{"compound": "NbC on nitride planes Al·Al·Al·Al·Al·Al·Al·Al·Al·Al·Al·Al·Al·Al on GaN at −2% strain, In in channel plane 3", "method": "PBE", "remark": "planes in order from the GaN", "sheet density [10¹²/cm²]": 25.6, "mean barrier height [eV]": 2.10, "least buckling of a nitride plane [Å]": 0.60, "depth of the electron gas [Å]": 5.92, "subband splitting [eV]": 1.14}
{"compound": "TiN on nitride planes Al·Al·Al·Al·Al·Al·Al·Al·Al·Al·Ga·Ga·Ga·Ga on GaN at −1% strain, In in channel plane 3", "method": "PBE", "remark": "planes in order from the GaN", "sheet density [10¹²/cm²]": 21.4, "mean barrier height [eV]": 1.76, "least buckling of a nitride plane [Å]": 0.59, "depth of the electron gas [Å]": 5.89, "subband splitting [eV]": 1.04}
{"compound": "NbN on nitride planes Al·Al·Al·Al·Al·Al·Al·Al·Al·Al·Al·Al·Al on GaN at +0% strain, In in channel plane 4", "method": "PBE", "remark": "planes in order from the GaN", "sheet density [10¹²/cm²]": 33.7, "mean barrier height [eV]": 1.56, "least buckling of a nitride plane [Å]": 0.57, "depth of the electron gas [Å]": 7.72, "subband splitting [eV]": 0.999}